Computed values

Within LDA, the (100) surface of Co2NiSi6 (space group Immm) (3.8 Å film) (remark: doubtful: it includes the strain energy of another functional's geometry) is found to have an E_surf of 1.9 J/m^2.